Calculated properties

* MgI2 (P3m1), sheet, 1 layer: HSE06+D3 mean nearest-neighbor separation 2.919 angstrom, out-of-plane distance between the outermost atoms 3.324 angstrom, length of lattice vector a 4.157 angstrom
* cadmium arsenide CdAs2 (I4_122), substitutional gold impurity at the cadmium site, 1 in every 8 substituted: LDA (remark: doubtful: it includes the strain energy of another functional's geometry) energy of substitution 0.91 eV
* francium tin arsenide FrSnAs (P6_3mc), (10-10) slab, 7.3 Å thick film: HISS+SOC conduction band minimum below the vacuum level 2.29 eV
* lanthanum nickel titanium oxide La2NiTiO6 (R-3), (11-20) slab, 11.1 Å thick film: PBEsol (remark: not the ground state) largest local spin magnetic moment μ_spin 1.524 Bohr magnetons